Task: estimate the DFT-PBE result for SrSnF4 (space group #4) (remark: doubtful).
Answer: hole mass (harmonic mean over directions) 1.744 m_e

Task: estimate the revPBE result for ordered AlP0.5As0.5 (space group #160).
Answer: hole mass (harmonic mean over directions) 0.296 m_e

Q: What does DFT-PBEsol give for ordered In1.5Ga0.5O3 (space group #155) (biaxial ε_∥ = +0.75%, (10-10) plane) (remark: doubtful)?
A: The hole mass (harmonic mean over directions) is 1.600 m_e.

Q: What does PBE+D3 give for ordered Sn0.25Ge0.25Si0.5O2 (space group #143) (biaxial ε_∥ = +2.4%, (0001) plane)?
A: The hole mass (harmonic mean over directions) is 2.380 m_e, the energy relative to the unstrained cell is 3.881 meV/atom and the mean in-plane stress, positive in tension is 1.401 GPa.

Task: estimate the DFT-PBEsol result for ordered Ga0.6Al0.4P0.6As0.4 (space group #160) (+3% shear deformation between [0001] and [1-100]).
Answer: hole mass (harmonic mean over directions) 0.226 m_e, energy relative to the unstrained cell 2.375 meV/atom and shear stress 1.185 GPa

Task: estimate the GLLB-SC result for ordered Ge0.5Si0.5O2 (space group #65).
Answer: hole mass (harmonic mean over directions) 1.379 m_e

Task: estimate the DFT-PBEsol result for Cs2CuBiF6 (space group #225).
Answer: hole mass (harmonic mean over directions) 1.189 m_e

Task: estimate the DFT-PBEsol result for ilmenite-type LiAsO3 (space group #148) (remark: doubtful).
Answer: hole mass (harmonic mean over directions) 3.045 m_e

Q: What does PBE+rVV10L give for ordered CdW0.5Mo0.5O4 (space group #3) (under uniaxial strain of +1.2% in the [001] direction) (remark: doubtful)?
A: The hole mass (harmonic mean over directions) is 1.709 m_e.

Q: What does DFT-PBE give for ordered NaTa0.5Nb0.5O3 (space group #123) (remark: doubtful)?
A: The hole mass (harmonic mean over directions) is 1.662 m_e.

Task: estimate the DFT (LDA) result for Ga4InP4As (space group R3m).
Answer: hole mass (harmonic mean over directions) 0.189 m_e

Task: estimate the DFT-PBE result for ordered Sn0.25Si0.75O2 (space group #5) (at a pressure of 5 GPa).
Answer: hole mass (harmonic mean over directions) 2.646 m_e

Q: What does DFT-PBEsol give for ordered Cs0.5Li0.5Ta0.5Nb0.5O3 (space group #160)?
A: The hole mass (harmonic mean over directions) is 1.645 m_e.

Task: estimate the DFT-PBEsol result for MgZn2O3 (space group Cm) (remark: doubtful).
Answer: hole mass (harmonic mean over directions) 0.749 m_e

Task: estimate the DFT (r2SCAN) result for ordered Cd0.5Zn0.5S0.5Se0.5 (space group #156) (biaxial ε_∥ = -1.5%, (11-20) plane).
Answer: hole mass (harmonic mean over directions) 0.404 m_e, energy relative to the unstrained cell 3.449 meV/atom and mean in-plane stress, positive in tension -1.408 GPa

Task: estimate the revPBE result for ordered La4N2Te1.5Se1.5 (space group #6).
Answer: hole mass (harmonic mean over directions) 0.837 m_e